Calculated properties

4H-SiC, pair made of magnesium replacing silicon and a missing carbon atom (Mg_Si–v_C), hk configuration, C(h) and Si(k) sites, total magnetic moment 0 μ_B for q = 0 and 1 μ_B for q = -1
functional: DD-r2SCAN
remark: such values missed their lab check
relaxation energy (charge 0, from the geometry of charge -1): 0.49 eV
Huang Rhys factor (charge 0, from the geometry of charge -1): 10
effective phonon energy (charge 0, along the 0/-1 configuration coordinate): 43 meV
relaxation energy (charge -1, from the geometry of charge 0): 0.45 eV
Huang Rhys factor (charge -1, from the geometry of charge 0): 9.5
effective phonon energy (charge -1, along the 0/-1 configuration coordinate): 41 meV

ZnInGaO4 (space group R3m, rhombohedral), indium monovacancy (V_In), modeled as ordered, q = -3 defects at 1E20/cm³, no phonon scattering by electrons or holes
functional: PBEsol (partly with r2SCAN force constants) + T-matrix and Boltzmann transport
remark: the same calculation in r2SCAN missed its lab check on dopants that give free carriers; the defect's scattering is probably a little low; the real, disordered material conducts heat much less well; a lower structure may have been missed; this charge state may not be the stable one
lattice thermal conductivity at 300 K (perpendicular to c): 16.4 W/(m K)
lattice thermal conductivity at 300 K (along c): 14.0 W/(m K)

the intermediate in the aqueous cleavage of the Si-Si bond of Si(OH)-Si across the dimer of a nine-atom cage cut from Si(100) and capped with H (a cluster model of silicon) by OH⁻, 3 further explicit waters, etchant at 1 mol/L, direct path with no adduct; at this point: with the bond broken and a new group on the center
functional: B3LYP-D4/C-PCM
Si-Si distance (bond to the leaving group): 4.075 Å

Ru(0001) (clean surface), reaction PC4H11O3* + PC4H10O3* → P2C8H19O5* + H2O* at a full inhibitor layer of butylphosphonic acid (bound by BuPO3H2 → PC4H10O3* + ½ H2; 5.7 per nm²), A = 1.57 nm² per cell
functional: transition-state theory on optB88-vdW//r2SCAN+rVV10
remark: r2SCAN+rVV10 missed its lab check on layers' densities and losses; a lower path may exist; other bonds change too
Arrhenius activation energy of the forward reaction (250 °C): 1.57 eV
log10 of the rate constant of the forward reaction in s⁻¹ (250 °C): -1.7
log10 of the forward rate per site in s⁻¹, ignoring the reverse reaction (250 °C): -1.7

fluorinated monoclinic ZrO2(-111), with 18.0 F per nm², etch step HCl(g) → Cl (on 1 Zr) + H (on 1 O) (HCl splitting its H-Cl bond, starting over Zr and O), simulation cell of 1.33 nm²
functional: HSE06-D3(BJ)//r2SCAN+rVV10
remark: the surface is metastable, as it has a lower form
calculated gap of the thin slab with its surface states (before the step): 5.85 eV
highest occupied level of the slab (before the step, relative to vacuum): -10.5 eV
lowest unoccupied level of the slab (before the step, relative to vacuum): -4.65 eV
calculated gap of the thin slab with its surface states (with the products adsorbed): 4.73 eV

diamond cubic Si (space group Fd-3m, cubic), pair made of germanium at a substitutional site and nitrogen at a substitutional site (Ge_Si–N_Si), charge 0, spin 1/2, about C3v symmetry, nucleus: Si with 4 Si at 2.34 to 2.36 Å, 3.84 Å from the atom with the most spin, mean of 6 alike
functional: DD-PBE0 on HSE06 geometries
remark: sensitive to the k-mesh
net spin on the atom (in its Voronoi cell): 0.003 electrons

the gas-phase dissociation SiH2(PMe3)⁻ (in loosely held pieces) → SiH2⁻ + PMe3
functional: ωB97M-V//ωB97X-D3(BJ)
remark: not checked against measurements; the ion is at best metastable; a dipole-bound anion wouldn't show in this basis
dissociation energy at 0 K: 0.22 eV

the gas-phase abstraction Ni(tmeda)Cl2 + H → Ni(CH3N(CH2)CH2CH2N(CH3)CH3)Cl2 + H2, tmeda: tetramethylethylenediamine
functional: ωB97M-V//ωB97X-D3(BJ)
remark: spin-contaminated
Eckart tunneling factor at the highest transition state (100 °C): 6.7
Eckart tunneling factor at the highest transition state (200 °C): 2.9
Eckart tunneling factor at the highest transition state (300 °C): 2
Eckart tunneling factor at the highest transition state (400 °C): 1.6

SiF2* → SiF* + F* on the Si-terminated C54-TiSi2(111) surface
functional: harmonic transition-state theory on r2SCAN+rVV10//rev-vdW-DF2
remark: the same calculation in rev-vdW-DF2 missed its lab check on barriers; the surface itself rearranges
log10 of the forward rate constant in s⁻¹ (200 °C): 1.5
log10 of the forward rate constant in s⁻¹ (300 °C): 3.3
log10 of the forward rate constant in s⁻¹ (400 °C): 4.6
log10 of the backward rate constant in s⁻¹ (300 °C, per site at unit coverages): 8.3
log10 of the reaction probability per collision from the gas (300 °C): 0.0

Mg-doped m-HfO2 (P21/c), 3.12 cat% Mg, with 1.56% compensating O vacancies, in-plane cell vectors of the polar phase's (001) plane scaled by +1% biaxial strain, own orientation of lowest energy, one special quasi-random Hf31MgO63 cell
functional: HSE06 on r2SCAN+rVV10 geometries
remark: not checked against measurements
highest filled level relative to the polar Pca21 film's (aligned at the anions): -0.04 eV
lowest empty level relative to the polar Pca21 film's (aligned at the anions): 0.24 eV

CH3C(O)CHC(O)O adsorbed on Cu(111)
functional: r2SCAN+rVV10//rev-vdW-DF2
remark: the same calculation in rev-vdW-DF2 missed its lab check
formation energy (against CH4(g), H2O(g) and H2(g)): 5.30 eV

a-In–Ga–Zn–O with cation ratio In:Ga:Zn = 1:4:1, Ga atom (bonded to 4 O; 3.51 Å from the defect) at interstitial H (charge +1; as a hydroxyl; nearest metals Ga at 2.5 Å, Zn at 2.5 Å, In at 3.0 Å, Ga at 3.4 Å and In at 3.4 Å)
functional: LAK on r2SCAN geometries
remark: such values missed their lab check; a learned potential made the glass
quadrupole coupling C_Q of ⁷¹Ga: 16.2 MHz

short-circuited Mo(110)/Hf0.5Zr0.5O2(001)/Mo(110) capacitor with a polar Pca2_1 film, 8 cation planes thick, ordered alloy, at -1% biaxial strain, bcc Mo strained to fit the film, abrupt single-domain model, polarization counted from cubic fluorite, at the interface that the polarization points toward
functional: r2SCAN+rVV10
remark: not checked against measurements
areal density of contacts from the film's O to the electrode's Mo: 9.0 per nm²
shortest length of contacts from the film's O to the electrode's Mo: 2.05 Å
mean length of contacts from the film's O to the electrode's Mo: 2.13 Å
areal density of contacts from the film's Zr to the electrode's Mo: 14.2 per nm²
shortest length of contacts from the film's Zr to the electrode's Mo: 2.82 Å
mean length of contacts from the film's Zr to the electrode's Mo: 3.21 Å

theta-Al2O3 (space group C2/m), vacancy of Al next to a vacancy of O, charge -2, spin 1/2, on the Al site with 4 O at a mean 1.77 Å and the O site with 3 Al at a mean 1.83 Å, about Cs symmetry, nucleus: O with 4 Al at 1.81 to 2.02 Å, 1.99 Å from the atom with the most spin
functional: r2SCAN on HSE06 geometries
remark: in a test radical the isotropic part was over 25% off the all-electron value
isotropic ¹⁷O hyperfine coupling a: -94.5 MHz
axial ¹⁷O hyperfine coupling b (A∥ = a + 2b): -8.29 MHz

gas-phase dissociation Zr(MeCp)2Me(OMe) → Zr(MeCp)Me(OMe) + MeCp
functional: B2GP-PLYP-D3(BJ)//ωB97X-D3(BJ)
remark: not checked against measurements
bond dissociation energy at 0 K: 4.13 eV

AlCl2I/RhAl(110) with mixed Al/Rh termination
functional: rev-vdW-DF2
remark: this method missed its lab check; a pose with a barely broken bond is lower; some starts fell apart, so it may be short-lived
adsorption energy (negative if bound): -2.41 eV
formation energy (against Al(s), HCl(g), HI(g) and H2(g)): -5.31 eV

reactant complex of the gas-phase reaction Ru(C6H6)(chd) + Si(O)(OSiH3)3 → Ru(cyclo[CH2CHCHCHCHCH])(C6H6) + Si(OH)(OSiH3)3, doublet; second reactant: a molecular model of a non-bridging oxygen, which is an Si-O radical; surface modeled: silica; chd: 1,3-cyclohexadiene
functional: ωB97X-D3(BJ)
C-H distance (bond that the reaction breaks): 1.10 Å
C-H Mayer bond order (bond that the reaction breaks): 0.94
O-H distance (bond that the reaction forms): 3.74 Å
O-H Mayer bond order (bond that the reaction forms): 0.00

interstitial H atom in the subsurface layers of the Al/Ir-terminated IrAl(110) slab, 5 H* per cell, areal density 9.8 nm⁻², weakest-binding one moved to its minimum-energy site 2.15–4.3 Å under the surface, other H* staying adsorbed
functional: RPBE on rescaled rev-vdW-DF2 geometries
remark: the same calculation in rev-vdW-DF2 missed its lab check on pure metals
energy relative to H on the surface: 1.73 eV

a-In–Ga–Zn–O with cation ratio In:Ga:Zn = 3:1:1, Ga atom (bonded to 4 O; 3.76 Å from the defect) at an O vacancy (charge +2; the missing O was bonded to 2 In and 2 Zn; nearest metals Zn at 2.2 Å, Zn at 2.7 Å, In at 2.9 Å, Ga at 3.1 Å and Ga at 3.1 Å)
functional: r2SCAN
remark: such values missed their lab check; a learned potential made the glass
quadrupole coupling C_Q of ⁷¹Ga: 23.0 MHz
field-gradient asymmetry η: 0.73

Pd2Si (space group P-62m), O migration by the interstitial mechanism, in the fastest direction, along [001], under 1 bar of O2, as if the solution stayed dilute and no compound formed
functional: r2SCAN+rVV10 + harmonic transition-state theory on rescaled r2SCAN geometries and vibrations
remark: not checked against measurements; one saddle of the network is mostly a move of host atoms, with an assumed prefactor; reaching this path from the most stable site may cost more; beyond the dilute limit, so only a formal value
log10 of the permeability in atoms/(m s) (100 °C): 11.2
log10 of the permeability in atoms/(m s) (400 °C): 14.3
log10 of the permeability in atoms/(m s) (800 °C): 15.8

clean (001) surface of silicon with 2×1 periodicity, reaction SnH4(g) → SnH3* + H* (dissociative adsorption; SnH3 goes to the Ge atom and H to the Si atom) at the two atoms of one dimer (bare Si and bare Ge), A = 2.36 nm² per surface cell
functional: RPBE//r2SCAN+rVV10
remark: r2SCAN+rVV10 missed its lab check on barriers; a barrierless path may exist
activation barrier (from the adsorbed state): 0.10 eV
transition-state energy (relative to the separated reactants): -0.13 eV
reverse barrier: 1.47 eV

MoOBr2(ads) on O-precovered Mo(110) with an O areal density of 8.0 × 10^14 cm⁻², in-plane cell area 1.12 nm²
functional: rev-vdW-DF2
remark: this method missed its lab check on clean surfaces; an adsorbed state may be short-lived
change in adsorption energy from the clean surface (positive if weaker): 1.29 eV

bixbyite In2O3 (space group Ia-3), P on In's site, on the 24d site with 6 O neighbours at a mean 2.19 Å
functional: r2SCAN with HSE06 band edges + a hydrogenic model with r2SCAN's band mass
remark: the host's gap may be too narrow
transition level above valence band (+2/+1): 2.50 eV
transition level below conduction band (+2/+1): 0.10 eV
transition level above valence band (+1/0): 2.58 eV
transition level below conduction band (+1/0): 0.03 eV

zinc blende AlAs (space group F-43m, cubic)
functional: HSE06 (partly with r2SCAN force constants) + Boltzmann transport (3- and 4-phonon and isotope scattering)
remark: only informally compared with measurements
lattice thermal conductivity at 200 K: 174 W/(m K)
lattice thermal conductivity at 300 K: 100 W/(m K)
lattice thermal conductivity at 400 K: 68.6 W/(m K)
lattice thermal conductivity at 600 K: 40.4 W/(m K)
experimental value: thermal conductivity = 0.91 W/(cm K) (zincblende, 300 K)

the aqueous cleavage of the Si-Br bond of SiH3-Br by acid hydrolysis with H3O⁺, 3 further explicit waters, etchant at 1 mol/L, associative path
functional: DLPNO-CCSD(T)/CBS//B3LYP-D4 plus ωB97M-V/SMD solvation
remark: this method missed its lab check; rough, as its top isn't a saddle; probably too high, as the hydronium must stay beside the bond
Gibbs energy barrier at 25 °C (largest rise from the reactants or any minimum reached first): 62.9 kJ/mol
log10 of the Eyring rate per bond in s⁻¹ (25 °C, 1 mol/L of etchant): 1.8

CH2CHC(O)CHCCC* + O* → CH2CC(O)CHCCC* + OH* on Ir(211)
functional: r2SCAN+rVV10//rev-vdW-DF2
remark: the same calculation in rev-vdW-DF2 missed its lab check; the barrier may be far too high, as the path may not begin at the reactant's lowest pose
activation barrier from the separately adsorbed reactants: 2.44 eV

substitutional Ag at the Nb site 1.2 Å below the Si-terminated NbSi2(10-12) surface
functional: rev-vdW-DF2
remark: this method missed its lab check on pure metals
substitution energy (Ag taken from solid Ag, Nb returned to solid Nb): 1.86 eV
segregation energy (from the like site 4.1 Å deep, negative if this site is favored): -1.64 eV

a-In–Ga–Zn–O with cation ratio In:Ga:Zn = 2:2:1, Ga atom (bonded to 4 O; 3.89 Å from the defect) at interstitial H (charge -1; as a hydroxyl; nearest metals Zn at 2.4 Å, Zn at 2.5 Å, In at 2.8 Å, In at 2.9 Å and In at 2.9 Å)
functional: r2SCAN
remark: not checked against measurements; a learned potential made the glass; metals trap two of the electrons, and in HSE06 such forms are almost never as stable as charge +1; includes a lasting rearrangement of the glass; without the cell's charged background, about 0.2 eV higher per unit of positive charge; with the core hole its sign may differ
initial-state Ga 1s binding-energy shift (relative to its element's mean in the defect-free film): 0.14 eV
initial-state Ga 1s binding-energy shift (relative to the same atom without the defect): -0.17 eV

HfPtSi (space group Pnma, orthorhombic), geometry optimized at the r²SCAN level, axis convention b < a < c
functional: r2SCAN
remark: its Fermi surface is small, so slight doping could change this greatly
product ρλ of resistivity and mean free path (constant mean free path, along a): 195 ×10⁻¹⁶ Ω m²
product ρλ of resistivity and mean free path (constant mean free path, along b): 111 ×10⁻¹⁶ Ω m²
product ρλ of resistivity and mean free path (constant mean free path, along c): 199 ×10⁻¹⁶ Ω m²
product ρλ of resistivity and mean free path (constant mean free path, from the conductivity's mean over directions): 156 ×10⁻¹⁶ Ω m²

a Si dangling bond (backed by two Si and one O) near the interface of SiO2 on Si(001) under 1.5% biaxial tension, 0.7 Å into the Si from interface 2, total charge 0, reaction: Si• + H2 → Si-H + H
functional: HISS
remark: one path at one site in one model; the released atom ends up bonded, not free; the same calculation in HSE06 missed its lab check
energy of the initial state relative to the neutral dangling bond alone and H2 in the gas: 0.53 eV
energy of the transition state relative to the neutral dangling bond alone and H2 in the gas: 1.20 eV
reaction energy from separated reactants to separated products: 1.09 eV

(0001) plane of low quartz (α-SiO2) with a silanol number of 9.7 OH/nm² (all geminal), ordered monolayer of the silanetriol C6H8O3Si (O-H* + R-Si(OH)3 → O-Si(OH)2R* + H2O, R = phenyl), surface density 4.87 molecules per nm², 2 in each cell
functional: rev-vdW-DF2
remark: this kind of calculation missed its lab check; such changes were mostly too negative; the silanes aren't cross-linked; includes a rearrangement of the surface
change in work function on coating (the step in the vacuum level, with no band bending): -1.84 eV

Al adatom on freestanding monolayer 1T-ZrSe2
functional: r2SCAN+rVV10+SOC
remark: such values missed their lab check
transition level above valence band (+2/+1): 0.07 eV
transition level below conduction band (+2/+1): 0.62 eV
transition level relative to the vacuum level (+2/+1): -5.76 eV